HSE06-D3(BJ)//r2SCAN+rVV10 run on slab of Si(111) whose top-layer atoms are each capped with one H, etch step (*Si)3Si• + CH3F(g) → (*Si)3SiF + CH3(g) (the dangling bond taking F from CH3F), cell area 1.15 nm² (remark: this method missed its lab check on barriers; semilocal DFT tends to lower or remove radicals' barriers) finished: activation barrier (from the adsorbed state) = 0.97 eV, transition-state energy (relative to the separated reactants) = 0.83 eV, reverse barrier (from the adsorbed products) = 1.74 eV, overall barrier (largest rise from any state to a later one, desorption included) = 0.97 eV
PBEsol ΔSCF on r2SCAN+rVV10 geometries run on pristine (001) facet of C54-type TiSi2, surface Ti atom (bonded to H and 8 Si, and to C and Al of the adsorbate; 0.1 Å above the adsorbate-free surface's top heavy atom) beside reacted AlMe2Cl (inserted into a surface bond), coverage 0.64 × 10¹⁴ cm⁻² (remark: its lab check passed, but had no case like this; the thin slab distorts; the surface is metastable, as it has a lower form; other products may be lower) finished: core-level Ti 2p3/2 binding-energy shift (relative to the substrate's own line) = 0.63 eV
RPBE//r2SCAN+rVV10 run on F-covered diamond(100) at 19.8 F atoms/nm², starting from the clean (2×1) symmetric-dimer surface, 1.01 nm² supercell (remark: a rebuilt layer, which a real surface needn't reach; r2SCAN+rVV10 missed its lab check on level shifts; r2SCAN+rVV10's magnetism here may be an artefact; this coverage is unstable against its neighbours, or a lower structure was missed) finished: shift of the vacuum level from the unmodified surface (against the potential deep in the slab) = 1.33 eV
r2SCAN run on B-Ta2O5, silver incorporated on the tantalum sublattice (AgTa) (remark: the spin is unsure) finished: local moment on the Ag atom (charge -3, in its PAW sphere) = 0.52 μB
r2SCAN+rVV10 run on tBuOH adsorbed on bare Rh(111), adsorbed without dissociation, 1.01/nm² finished: net Bader charge on the adsorbate = 0.05 e, work function change on adsorption = -1.22 eV
r2SCAN+rVV10 run on tetragonal (P42/nmc) HfO2 co-doped with 6.25 at.% La and 3.12 at.% Mo (cation basis), zero stress, one Hf29La2MoO64 special quasirandom structure (SQS) (remark: the tetragonal cell is distorted, and is tetragonal only on average) finished: effective coordination number of La = 7.8, mean bond length of La = 2.413 Å, effective coordination number of Hf = 6.6, mean bond length of Hf = 2.136 Å, effective coordination number of Mo = 4.9, mean bond length of Mo = 1.869 Å
r2SCAN+rVV10//rev-vdW-DF2 run on the reaction CH3CCH* → CH3CC* + H* on Ru(0001) (remark: not checked against measurements) finished: reaction energy (each species adsorbed separately) = -0.20 eV
r2SCAN run on alpha-quartz SiO2 [P3_221], germanium-nitrogen pair (GeSi–NO), charge -1, atom: N with 1 Si at 1.63 Å and 1 Ge at 1.72 Å, part of the defect finished: Bader charge of N (ground state) = -1.89 e
HSE06 run on (001)Si/HfSiO4 structure, O atom (bonded to 2 Si at 1.63 to 1.66 Å with an angle of 141°; 5.4 Å into the amorphous HfSiO4 from the interface) in a stack (remark: one small model of the interface) finished: intrinsic-atomic-orbital (IAO) charge of O (ground state) = -0.91 e
r2SCAN+rVV10 run on clean Cu(111), reaction EtI → C2H4I* + H* (by C-H scission; EtI = iodoethane), surface cell area 0.88 nm² finished: C-H distance at the transition state (a bond that the reaction breaks) = 1.67 Å, lower bound on the transition state's imaginary frequency = 1039 cm-1
B3LYP-D4/C-PCM with no outer waters run on [Sn(OH)2(H2O)4]²⁺ in aqueous solution, six-coordinate octahedral, total spin 0 finished: bond length from Sn to hydroxide = 1.969 Å, shortest bond length from Sn to water = 2.165 Å, longest bond length from Sn to water = 2.193 Å
ωB97M-V//ωB97X-D3(BJ) run on gaseous P(NMe2), name: (dimethylamido)phosphorus finished: ground-state spin multiplicity = 1
r2SCAN+rVV10 with PBEsol's Born charges and ε∞ run on perovskite LaAlO3, (001) film at 0% biaxial strain, space group C2/c, pseudocubic axes a ≤ b, single domain at 0 K and fixed strain (remark: not checked against measurements; its symmetry isn't settled) finished: lowest principal static permittivity = 25.4, middle principal static permittivity = 25.5, highest principal static permittivity = 28.1
r2SCAN ΔSCF on HSE06 geometries run on all-amorphous HfO2-on-Al2O3 stack, Hf atom (bonded to 1 H at 1.90 Å and 7 O at 2.00 to 2.73 Å; bonded to the added H; 1.1 Å into the amorphous HfO2 from the interface) at interstitial H (charge -1; 0.1 Å into the amorphous HfO2 from the interface) in a stack (remark: atoms' shifts narrowly missed their lab check; one small model of the interface; includes a wider rearrangement of the stack; the frozen core made Hf's shifts 21% too large in test molecules) finished: core-level Hf 4f binding-energy shift (relative to the mean line inside the amorphous HfO2 without the defect) = -0.18 eV
CCSD(T)//PBE0-D3(BJ) run on the gas-phase reaction InHBr2 → InBr2 + H (remark: not checked against measurements) finished: bond dissociation enthalpy at 298 K = 277.1 kJ/mol
PBE0-D3(BJ)/SMD//B3LYP-D4 run on HF attack on a Si(SiH3)2(OH)-GeH3 cluster representing SiGe with Si–Ge bond rupture in aqueous medium, 1 M etchant, 3 more waters treated explicitly, associative channel (remark: this method missed its lab check; the change with temperature is unreliable; ωB97M-V's barriers for Ge and SiGe are far above those from measured etch rates) finished: log10 of the Eyring rate per bond in s⁻¹ (80 °C, 1 mol/L of etchant) = -0.2